Crystal  Space group  System  Method  Result
Sb2Se3  Pnma  (100) plane strained biaxially by +1.5%, remaining dimensions unchanged  PBE+D3(BJ)  average nearest-neighbor distance 2.687 Å; shortest bond length from Sb to its first coordination sphere 2.633 Å; first-shell Sb bond distance (max.) 3.169 Å
CdSnSSe  P4/mmm  -  LDA  volume per atom 22.5 A^3/atom